Task: estimate the GGA-PBEsol result for cubic V₃HfN₄ (Pm-3m, cubic).
Answer: V/N 9.3 Å³/atom

Task: estimate the AM05 result for monoclinic ZnMg₅O₆ (C2/m, monoclinic) (+2% (001) biaxial strain) (remark: doubtful).
Answer: direction-averaged hole mass mh (harmonic mean) 2.157 mₑ

Task: estimate the GGA-PBEsol result for trigonal ZnSnO₂ (P3m1, trigonal) (remark: doubtful).
Answer: V/N 14.8 Å³/atom

Task: estimate the GGA-PBE result for NiW3 (Fm-3m).
Answer: V/N 15.0 Å³/atom

Task: estimate the GGA-PBE result for YSc2InN4 (P4/mmm).
Answer: lattice constant a 3.316 Å, unit-cell edge length c 9.290 Å, calculated density 5.683 g/cm3 and mean nearest-neighbour distance 2.290 Å

Q: What does GGA-PBE give for cubic TiInO₃ (Pm-3m, cubic)?
A: The formation energy is -2.07 eV/atom.

Q: What does GGA-PBEsol give for monoclinic PdTi₃Si₄ (Pm, monoclinic)?
A: The V/N is 14.6 Å³/atom.

Task: estimate the WC result for YAl2N3 (P-3m1).
Answer: V/N 10.3 Å³/atom